NaYGaSbO$_6$ (No. 7), H$_{i}$ defect by the study of a defect in DD-RSH-CAM (with r²SCAN+rVV10's lattice and size correction) => formation energy of interstitial H⁺ with the Fermi level at the valence band maximum (DD-RSH-CAM, H$_2$ gas reference) -3.11 eV
perovskite CaSnO$_3$, H$_{i}$ defect by the study of a defect in DD-RSH-CAM (with r²SCAN+rVV10's lattice and size correction) => formation energy of interstitial H⁺ with the Fermi level at the valence band maximum (DD-RSH-CAM, H$_2$ gas reference) -3.10 eV
AlSbO4 (I41md), interstitial H by the study of a defect in DD-RSH-CAM (with r²SCAN's lattice and size correction) => formation energy of interstitial H⁺ with the Fermi level at the valence band maximum (DD-RSH-CAM, H$_2$ gas reference) -3.03 eV
Sn$_3$O$_4$F$_4$ (No. 14), H$_{i}$ defect by the study of a defect in DD-RSH-CAM (with r²SCAN+rVV10's lattice and size correction) => formation energy of interstitial H⁺ with the Fermi level at the valence band maximum (DD-RSH-CAM, H$_2$ gas reference) -4.82 eV
CdAs$_2$O$_6$ (No. 162), H$_{i}$ defect by the study of a defect in DD-RSH-CAM (with r²SCAN+rVV10's lattice and size correction) => formation energy of interstitial H⁺ with the Fermi level at the valence band maximum (DD-RSH-CAM, H$_2$ gas reference) -3.73 eV
Li$_5$Cd$_2$GaGe$_2$O$_{10}$ (No. 4), H$_{i}$ defect by the study of a defect in DD-RSH-CAM (with r²SCAN's lattice and size correction) => formation energy of interstitial H⁺ with the Fermi level at the valence band maximum (DD-RSH-CAM, H$_2$ gas reference) -3.43 eV